Computed values

Q: What does TASK give for interstitial H near the interface of SiO2 on the polar faces of 4H-SiC (1.2 Å into the amorphous SiO2 from interface 1, the Si face, (0001), of 4H-SiC against SiO2, bonded to 1 C at charge +2, bonded to 1 Si at charge -1) (remark: one site in one model; the same calculation in HSE06 missed its lab check)?
A: The thermodynamic transition level ε(+1/0) relative to the 4H-SiC valence band maximum is 1.37 eV.